compound & symmetry & experiment & method & K$_{0}$ [GPa] \\
\hline
B2 NiTi & Pm-3m & bulk modulus = 140 GPa (B2) & PBEsol & 174 \\
Cd$_{6}$SSe$_{5}$ & R3 & - & PBEsol & 53 \\